PBEsol run on ordered PtSi0.25Ge0.75 (space group Pm, monoclinic) finished: density = 13.43 g/cm³, mean distance to the nearest neighbour = 2.464 Å, lattice constant a = 5.710 Å, lattice constant b = 3.680 Å, lattice constant c = 6.038 Å, β of the conventional cell = 90.20 °
r2SCAN run on HfNbW2C3 (space group R3m, rhombohedral), (11-20) surface plane, 7.9 Å thin film (remark: doubtful: it includes the strain energy of another functional's geometry) finished: surface energy = 3.02 J/m2
PBEsol run on BaTaS3 (space group P6_3/mmc, hexagonal) (remark: doubtful) finished: density of states within about 0.4 eV of the Fermi level = 0.262 states/eV per atom
PBE0@PBE run on ordered Si0.5Ge0.5 (space group R-3m, rhombohedral) finished: calculated smallest direct gap = 1.959 eV
PBE run on TaNbP4 (space group Cm) finished: shortest distance between two atoms = 2.217 Å
rVV10 run on PbBr2 (space group R-3m, rhombohedral), 2D sheet, 5-layer stack finished: mean distance to the nearest neighbour = 3.083 Å, height between the outermost atoms = 28.34 Å, mean spacing of the layers = 6.232 Å
PBEsol run on In4GaAs2Sb3 (space group Cm), (010) surface, 6.7 Å film finished: calculated band gap = 0.16 eV
PBE run on Na3LiH4 (space group Pm-3m) finished: density = 1.301 g/cm³, mean distance to the nearest neighbour = 2.336 Å, lattice constant a = 4.673 Å, mean distance from Na to its 6 nearest neighbours = 2.336 Å, mean distance from Li to its 6 nearest neighbours = 2.336 Å